Calculated properties

Calculations on ZrAg2F6 in P2_1/c with r²SCAN yield an electron mass (at 6° from the normal to the bc plane) of 0.58 m_e, an electron mass (along b) of 0.63 m_e and an electron mass (at 6° from c) of 0.66 m_e.